Computed values

[GGA-PBEsol] LaAlH6 [R-3m], -0.5% biaxial strain in the (0001) plane: lowest optical phonon frequency at Γ (imaginary shown as negative) = -254.0 cm^-1
[GFN1-xTB (tight binding)] wurtzite GaP [P63mc]: lowest optical phonon frequency at Γ (imaginary shown as negative) = 71.85 cm^-1
[GGA-PBE] ordered Mg0.5Zn0.5O [P3m1], +1% biaxial strain in the (10-10) plane: lowest optical phonon frequency at Γ (imaginary shown as negative) = 128.4 cm^-1, mean electronic dielectric constant ε∞ = 3.781, n_avg (long-wavelength limit, mean over directions) = 1.945
[LDA] Y2ScGaN4 [R-3m]: lowest optical phonon frequency at Γ (imaginary shown as negative) = 80.23 cm^-1, mean electronic dielectric constant ε∞ = 10.42
[LDA] ordered InTe0.5Se0.5 [R3m]: lowest optical phonon frequency at Γ (imaginary shown as negative) = 37.66 cm^-1
[GGA-PBEsol] ordered Ta0.5Nb0.5Ir [P4/mmm], +0.8% biaxial strain in the (001) plane: lowest optical phonon frequency at Γ (imaginary shown as negative) = 89.87 cm^-1
[r²SCAN] MgHgSeTe [R3m]: lowest optical phonon frequency at Γ (imaginary shown as negative) = 32.56 cm^-1
[MACE-MPA-0 (machine-learned potential)] Y2SSe2 [P-6m2]: lowest optical phonon frequency at Γ (imaginary shown as negative) = -51.22 cm^-1
[RPBE] parascandolaite (KMgF3), +1% biaxial strain in the (110) plane, other dimensions held: lowest optical phonon frequency at Γ (imaginary shown as negative) = 121.8 cm^-1
[PET-OMat-S (machine-learned potential)] LiLu4InS8 [F-43m]: lowest optical phonon frequency at Γ (imaginary shown as negative) = 47.95 cm^-1
[GGA-PBEsol] ordered In0.5Sc0.5N [P3m1]: lowest optical phonon frequency at Γ (imaginary shown as negative) = 121.6 cm^-1, mean electronic dielectric constant ε∞ = 6.929
[GGA-PBE] β-MoGe2, +1% biaxial strain in the (001) plane, other dimensions held: lowest optical phonon frequency at Γ (imaginary shown as negative) = 166.5 cm^-1